{"formula": "Cs₄P₂Zn", "sg": "No. 166", "case": "+1.6% biaxial strain parallel to (0001), zero out-of-plane strain", "xc": "r²SCAN", "εs": 9}